CuAu-I ordered As$_{2}$GaIn, H–vacancy defect pair (H$_\text{i}$–V$_\text{As}$), In and Ga on alternate (001) planes (real alloy largely random), charge state +2, C2v symmetry by RPBE at r2SCAN's lattice (remark: the structure may be metastable in r2SCAN) => mean distance from H to 2 In neighbours (for the defect's H, 64-site cell, one k-point) 2.007 Å